Simulation summary

1. HfIrGe (P-62m): r2SCAN occupation n_5d per Hf atom 3.1, occupied Hf 5d band centre relative to EF -3.21 eV, occupation n_5d per Ir atom 8.0, occupied Ir 5d band centre relative to EF -3.64 eV, occupation n_4s per Ge atom 1.3, occupied Ge 4s band centre relative to EF -10.37 eV
2. C6H4O2NCl (P-1): r²SCAN+rVV10 occupation n_2p per C atom 2.6, carbon 2p band centre (filled states only, valence band top at zero) -5.00 eV, occupation n_1s per H atom 0.6, hydrogen 1s band centre (filled states only, valence band top at zero) -5.85 eV, occupation n_2p per O atom 4.7, oxygen 2p band centre (filled states only, valence band top at zero) -3.20 eV
3. Y2NiPt3Ga4 (P-4m2): r2SCAN occupation n_4s per Ga atom 1.2, occupied Ga 4s band centre relative to EF -7.08 eV, occupation n_4p per Ga atom 2.3, occupied Ga 4p band centre relative to EF -3.47 eV
4. BiHg2I2 (P-1): r²SCAN+rVV10 occupation n_6s per Bi atom 1.9, bismuth 6s band centre (filled states only, valence band top at zero) -10.07 eV, occupation n_6p per Bi atom 3.2, bismuth 6p band centre (filled states only, valence band top at zero) -1.78 eV, occupation n_5d per Hg atom 9.9, mercury 5d band centre (filled states only, valence band top at zero) -6.13 eV